Simulation summary

tetragonal Al5Ni2Ta(100) surface (space group I4/mmm), thickness t = 5.9 Å | PET-OMat-S (machine-learned potential) | surface energy: 1.8 J m-2
monoclinic YO2(010) surface (space group C2/m), thickness t = 5.6 Å | vdW-DF2 | ionisation energy: 4.2 eV
monoclinic CdCs2GeS2O2 (space group C2) | DFT (PBEsol) (remark: doubtful: the cell and its end members may not have kept one structure) | energy relative to the composition-weighted average of Cs2CdGeO4 and Cs2CdGeS4 in their I-4 forms: 46.92 meV atom⁻¹
AlTi3C2 MAX phase, gold incorporated on the aluminum sublattice, doped with 25% gold | optPBE-vdW | near-Fermi-level density of states (DOS, window half-width ≈ 0.4 eV): 0.397 states/eV per atom
hexagonal ZnCaGe(11-20) surface (space group P6_3/mmc), thickness t = 6.4 Å | r2SCAN meta-GGA (remark: doubtful) | near-Fermi-level density of states (DOS, window half-width ≈ 0.2 eV): 0.432 states/eV per atom
orthorhombic GaAu(100) surface (space group Pnma), thickness t = 9.1 Å | DFT (PBEsol) (remark: doubtful) | near-Fermi-level density of states (DOS, window half-width ≈ 0.2 eV): 0.390 states/eV per atom
Co3Al2Si (space group P4/mmm) | HSE06 hybrid DFT | magnetic moment: 0.3 μB per atom
SrMg2As2 (space group P-3m1), (10-11) surface, 13.5 Å film | r2SCAN meta-GGA | calculated E_gap: 1.8 eV
trigonal CsNO2 (space group P3_121), radium incorporated on the cesium sublattice, 1/9 substitution | mTASK | total spin magnetic moment of the cell: 1 μ_B | highest spin magnetic moment among all atomic sites: 0.241 μ_B
Sc3SiS2 (space group Immm) | AM05 | near-Fermi-level density of states (DOS, window half-width ≈ 0.4 eV): 0.332 states/eV per atom
InGa5Sb6 (space group R3), neutral Ga interstitial, 24-atom cell | r2SCAN meta-GGA | maximum host-atom displacement: 0.184 Å
Sc4TiO4Se4 (space group C2/m), (100) surface, 13.1 Å film | vdW-DF-C09 (remark: doubtful: it includes the strain energy of another functional's geometry) | surface energy: 1.1 J m-2
Ca3Cu3Zn8 (space group C2/m), Ga substituting for Zn (5-fold site), 1 in 16 | r2SCAN meta-GGA | substitution energy: -0.3 eV
trigonal CoLiRb2Cl6 (space group P-3m1), neutral missing chlorine atom, 30 atoms per supercell | B1WC | total spin magnetic moment of the cell: 9 μ_B | highest spin magnetic moment among all atomic sites: 2.898 μ_B
tetragonal ordered Ta0.1Nb0.9(101) surface (space group P4/mmm), thickness t = 12.8 Å | HISS | calculated E_gap: 0.0 eV
orthorhombic CdAg2GeS4 (space group Pmn2_1), bismuth incorporated on the germanium sublattice, 1/4 substitution | r2SCAN meta-GGA | total spin magnetic moment of the cell: 1 μ_B | highest spin magnetic moment among all atomic sites: 0.172 μ_B